Simulation summary

LDA run on Pb₈SeTe₇ in C2/m, +1.6% strain along the [010] axis, no transverse cell relaxation finished: computed direct band gap = 0.500 eV
HSE06@PBE run on Ga3AlAs4 in Cm, -4.5% biaxial strain in the (010) plane, other dimensions held finished: computed energy gap = 1.31 eV; vs lab value: Ga0.75Al0.25As (alloy, F-43m): band gap 1.81 eV (film, 300 K, direct, reflectivity)